HSE run on w-BN (space group P63mc), (11-20) surface, 7.6 Å film finished: ionization potential = 7.52 eV
HSE06@PBE run on Al2Ga2As3P (space group Fmm2) finished: calculated band gap = 1.81 eV
rev-vdW-DF2 run on NbTa2Si6 (space group C222) (remark: doubtful: it includes the strain energy of another functional's geometry) finished: energy of formation = -0.47 eV per atom
rev-vdW-DF2 run on Ge2SbAsTe5 (space group P3m1), Vac_Te× (next to 3 As), 36-atom cell, from the pure elements finished: defect formation energy = 1.47 eV
rev-vdW-DF2 run on NbTaTiC3(010) surface (space group Imm2), 6.7 Å film (remark: doubtful: it includes the strain energy of another functional's geometry) finished: surface energy = 1.86 J/m²
GGA-PBEsol run on SnGe (space group P63mc), Ga_Sn, 1 in 18 finished: lattice constant a = 4.280 Å, lattice constant c = 7.090 Å, mean distance from the doped site to its 4 nearest neighbours = 2.477 Å, change in volume per atom = -1.338 %
LDA run on Al6Cu5Ir (space group Pmmm), Vac_Cu× (next to 8 Al and 6 Cu), 24-atom cell finished: density of states within about 0.4 eV of the Fermi level = 0.259 states/eV per atom
GGA-PBE run on MoWC(001) surface (space group P21/c), 12.2 Å film finished: surface energy = 3.07 J/m²
GGA-PBE run on SnGe2Si3N8 (space group C2), In_Si (site 2 of 2), 1 in 6 (remark: doubtful: the cell isn't fully relaxed) finished: calculated widest gap near the Fermi level = 1.660 eV, calculated gap between filled and empty levels = 0.000 eV
HSE06@PBE run on AlIn2N3(010) surface (space group Imm2), 15.2 Å film finished: calculated smallest direct gap = 1.638 eV
PET-OMat-S (machine-learned potential) run on K2H4PN (space group Pm), Ca_K (14-fold site), 1 in 8 finished: substitution energy = -0.84 eV
MEAM (force field) run on PdCo (space group R-3m) finished: volume = 13.2 Å³ per atom